DFT results

## Al2VNb in P4/mmm, tetragonal, Cr_V center, Cr doping level: 12.5%
PBEsol+DMFT results
largest local d moment surviving at long times in the paramagnet: 2.501 μB
highest instantaneous on-site magnetic moment of the d electrons: 3.073 μB

## CoFeSi in Pnma, orthorhombic, (010) surface, 5.6 Å thick film
PBEsol+DMFT results
largest local d moment surviving at long times in the paramagnet: 2.099 μB
highest instantaneous on-site magnetic moment of the d electrons: 2.456 μB

## Cr2Ba3S6 in R-3c, rhombohedral
PBEsol+DMFT results
remark: not the ground state
largest local d moment surviving at long times in the paramagnet: 3.174 μB
highest instantaneous on-site magnetic moment of the d electrons: 3.377 μB

## RuMgCaH6 in F-43m, cubic
PBEsol+DMFT results
largest local d moment surviving at long times in the paramagnet: 0.039 μB
highest instantaneous on-site magnetic moment of the d electrons: 1.202 μB

## NbTaS4 in I4_1md, tetragonal
PBEsol+DMFT results
largest local d moment surviving at long times in the paramagnet: 0.227 μB
highest instantaneous on-site magnetic moment of the d electrons: 1.697 μB
quasiparticle mass renormalization: 1.108

## full-Heusler SnNi2Hf in Fm-3m, cubic, (110) surface, 4.4 Å thick film
PBEsol+DMFT results
largest local d moment surviving at long times in the paramagnet: 0.057 μB
highest instantaneous on-site magnetic moment of the d electrons: 1.009 μB
quasiparticle mass renormalization: 1.146

## SnMn3 in Fm-3m, cubic
PBEsol+DMFT results
remark: not the ground state
largest local d moment surviving at long times in the paramagnet: 3.674 μB
highest instantaneous on-site magnetic moment of the d electrons: 3.801 μB

## AlFe2, (0001)-oriented film, ~10 Å slab cut parallel to {111} of the cubic parent structure, with Mn occupying the outermost Fe sites
PBEsol+DMFT results
largest local d moment surviving at long times in the paramagnet: 3.617 μB
highest instantaneous on-site magnetic moment of the d electrons: 3.726 μB

## CoRuZrSc in F-43m, cubic
PBEsol+DMFT results
largest local d moment surviving at long times in the paramagnet: 0.328 μB
highest instantaneous on-site magnetic moment of the d electrons: 1.459 μB

## indium vanadate-V, Cu_V center, on 1 of 4 sublattice sites
PBEsol+DMFT results
largest local d moment surviving at long times in the paramagnet: 0.000 μB
highest instantaneous on-site magnetic moment of the d electrons: 1.454 μB

## Cu3AgCo3 in P6_3mc, hexagonal, Mn_Cu center (site 1 of 3), Mn doping level: 16.7%
PBEsol+DMFT results
largest local d moment surviving at long times in the paramagnet: 1.673 μB
highest instantaneous on-site magnetic moment of the d electrons: 2.590 μB

## Heusler GaMnCo2, Rh_Co center, on 1 of 16 sublattice sites
PBEsol+DMFT results
largest local d moment surviving at long times in the paramagnet: 3.300 μB
highest instantaneous on-site magnetic moment of the d electrons: 3.510 μB

## Mg6TiO8 in Fm-3m, Ga substituting for Mg, 16.7% Ga
PBEsol+DMFT results
largest local d moment surviving at long times in the paramagnet: 0.937 μB
highest instantaneous on-site magnetic moment of the d electrons: 1.351 μB

## Bi2MnSc6 in P-62m, hexagonal
PBEsol+DMFT results
largest local d moment surviving at long times in the paramagnet: 0.288 μB
highest instantaneous on-site magnetic moment of the d electrons: 2.165 μB

## Co4FeNb in F-43m, cubic, neutral Nb_Fe center, cell size N_atoms = 24
PBEsol+DMFT results
largest local d moment surviving at long times in the paramagnet: 2.189 μB
highest instantaneous on-site magnetic moment of the d electrons: 2.542 μB

## AlCoRuTa in F-43m, cubic, Fe_Co center, on 1 of 8 sublattice sites
PBEsol+DMFT results
largest local d moment surviving at long times in the paramagnet: 0.745 μB
highest instantaneous on-site magnetic moment of the d electrons: 1.698 μB

## CrNi3Te4 in P-43m
PBEsol+DMFT results
largest local d moment surviving at long times in the paramagnet: 0.960 μB
highest instantaneous on-site magnetic moment of the d electrons: 2.344 μB

## SnMnS4 in P2/m, monoclinic
PBEsol+DMFT results
largest local d moment surviving at long times in the paramagnet: 3.098 μB
highest instantaneous on-site magnetic moment of the d electrons: 3.343 μB

## CrB-type manganese monoboride
PBEsol+DMFT results
largest local d moment surviving at long times in the paramagnet: 1.271 μB
highest instantaneous on-site magnetic moment of the d electrons: 2.249 μB

## MnYC2 in P6_3/mmc, hexagonal
PBEsol+DMFT results
largest local d moment surviving at long times in the paramagnet: 1.709 μB
highest instantaneous on-site magnetic moment of the d electrons: 2.505 μB
quasiparticle mass renormalization: 4.005

## SnNbY in P4/nmm, tetragonal, (100) surface, 6.2 Å thick film
PBEsol+DMFT results
largest local d moment surviving at long times in the paramagnet: 0.273 μB
highest instantaneous on-site magnetic moment of the d electrons: 1.829 μB
quasiparticle mass renormalization: 1.098

## CoNiCuAl3 in P4mm, (110) surface, 4.1 Å film
PBEsol+DMFT results
largest local d moment surviving at long times in the paramagnet: 0.530 μB
highest instantaneous on-site magnetic moment of the d electrons: 1.423 μB
quasiparticle mass renormalization: 1.577

## Co2MnScC in P2/m, monoclinic
PBEsol+DMFT results
largest local d moment surviving at long times in the paramagnet: 1.265 μB
highest instantaneous on-site magnetic moment of the d electrons: 2.190 μB

## WC-type MoN in P-6m2, Sc substituting for Mo, 25% Sc
PBEsol+DMFT results
largest local d moment surviving at long times in the paramagnet: 0.098 μB
highest instantaneous on-site magnetic moment of the d electrons: 1.665 μB